Calculated properties

- InAsO4 (I41/a): MACE-MPA-0 (machine-learned potential) lowest optical phonon at the zone centre (negative if imaginary) 109.0 cm⁻¹
- AgAlTe2 (Pmn21), +0.8% biaxial strain in the (100) plane: SCAN+rVV10 energy relative to the unstrained cell 0.578 meV/atom, mean in-plane stress, positive in tension 0.500 GPa
- ZnGa2Se3S (Cm): HISS+SOC bulk modulus 50 GPa
- La2Al2Te (R-3m): PET-MAD-S 1.6 (machine-learned potential) shear modulus (Hill average) 33.25 GPa, Young's modulus (Hill average) 83.30 GPa, elastic constant C11 104.6 GPa, elastic constant C12 32.83 GPa, elastic constant C13 36.70 GPa, elastic constant C33 85.15 GPa
- LaSc2H3At6 (Cm): HSE06+D3(BJ) formation energy -1.30 eV/atom
- Rb2AuH5 (I4mm): HISS volume 19.9 Å³/atom
- CaZn2 (Fd-3m): r2SCAN+SOC volume 19.6 Å³/atom
- TiPtSi (F-43m), at 12 GPa: r2SCAN volume 15.9 Å³/atom
- MnIn (P6/mmm), +1% uniaxial strain along [11-20]: PBEsol magnetic moment 1.38 μB/atom
- CdMg4S4Se (I-4m2), -1.5% biaxial strain in the (110) plane: r2SCAN (remark: without LO-TO splitting) highest zone-center phonon 401 cm-1
- PdSnS3 (C2/m): r2SCAN+rVV10 volume 23.3 Å³/atom
- PbGe2Si2 (R3m), on the lattice of SnGe2Si2: r2SCAN+rVV10 density of states within about 0.2 eV of the Fermi level 0.052 states/eV per atom
- CsAuF6 (R-3): PET-MAD-S 1.6 (machine-learned potential) formation energy -1.73 eV/atom
- cubic ZrN, -2.4% uniaxial strain along [001]: r2SCAN resistivity from phonons at 300 K (in the basal plane) 15.29 μΩ cm, resistivity from phonons at 300 K (along c) 11.30 μΩ cm, electron-phonon coupling constant λ 0.837, electrons' mean free path at 300 K 5.001 nm [measured: unstrained ZrN (Fm-3m): electron–phonon coupling constant 0.67; unstrained ZrN (NaCl type, Fm-3m): resistivity 13.6 μΩ cm (298 K); unstrained ZrN (rock-salt, Fm-3m): resistivity 13.6 μΩ cm (bulk, approximate)]
- Rb2SrSnTe4 (I-42m): PBEsol elastic constant C33 42.88 GPa, elastic constant C44 2.47 GPa, Poisson's ratio (Hill average) 0.361
- Ti3Cu4 (I4/mmm), -0.5% uniaxial strain along [001]: r2SCAN lattice constant a 3.120 Å, lattice constant c 19.68 Å, density 6.898 g/cm³, mean distance to the nearest neighbour 2.574 Å, shortest distance from Cu to its first shell of neighbours 2.539 Å, longest distance from Cu to its first shell of neighbours 3.120 Å [measured: unstrained Ti3Cu4 (tetragonal, I4/mmm): a = 3.13, c = 19.94 Å]